We ran r2SCAN+U+rVV10 on orthorhombic VF4 in Pmna and found that its ρ is 3.48 g/cm^3 and its energy relative to the most stable decomposition products is 10 meV per atom. Measurements on VF4 (hexagonal) find a density of 3150 kg/m³.
We ran r2SCAN+rVV10 on Ba5O2S3 in I4/mmm and found that its ρ is 4.34 g/cm^3, its energy relative to the most stable decomposition products is 178 meV per atom and its cohesive energy per atom is 5.03 eV per atom.
When monoclinic KNaBe2F6 in C2/c is calculated with r²SCAN, the ρ is 2.64 g/cm^3, the energy relative to the most stable decomposition products is -2 meV per atom and the cohesive energy per atom is 4.84 eV per atom.
We ran r2SCAN+U+rVV10 on orthorhombic CsMoCl3 in Cmcm and found that its ρ is 3.77 g/cm^3 and its energy relative to the most stable decomposition products is 155 meV per atom.